Calculated properties

Crystal  Space group  Theory  Result
Sc10HfZrAg8  I4/mmm  r2SCAN meta-GGA  density 6.365 g/cm³; mean nearest-neighbour distance 2.976 Å; lattice constant a 4.733 Å; lattice parameter c 36.85 Å; mean bond length at the Hf site for 12-fold coordination 3.244 Å; mean bond length at the Zr site for 12-fold coordination 3.244 Å
Ag2B2TeSe3  P1  r2SCAN meta-GGA  density 6.172 g/cm³; mean nearest-neighbour distance 2.244 Å; lattice constant a 5.888 Å; unit-cell parameter b 6.098 Å; lattice parameter c 10.54 Å; mean bond length at the Te site for 2-fold coordination 2.304 Å
ordered Zr₁.₅Ti₀.₅CoGe  #6  r2SCAN meta-GGA  density 7.153 g/cm³; mean nearest-neighbour distance 2.554 Å; lattice constant a 5.313 Å; unit-cell parameter b 3.786 Å; lattice parameter c 6.748 Å; angle between the a and c axes of the conventional cell 90.15 deg
Co₃PtSi₈Ti₂W₂  #12  r2SCAN meta-GGA  density 8.162 g/cm³; mean nearest-neighbour distance 2.388 Å; lattice constant a 10.00 Å; unit-cell parameter b 6.045 Å; lattice parameter c 8.710 Å; angle between the a and c axes of the conventional cell 125.0 deg